Crystal, Space group, Functional, Result
monoclinic DyNd2Rb3Se6, "C2/m, No. 12", r²SCAN+rVV10, electron effective mass m_n* (density of states) 1.3 m0; effective density of states in the conduction band at 300 K 3.8e+19 cm^-3; CB1–CB2 separation 0.30 eV; hole mass 0.76 m0; hole density-of-states effective mass 1.4 m0; effective density of states in the valence band at 300 K 4.3e+19 cm^-3
tetragonal V2PaBiO8, "I-4m2, No. 119", DFT (r2SCAN), bandgap calculated with spin–orbit coupling (SOC) 0.00 eV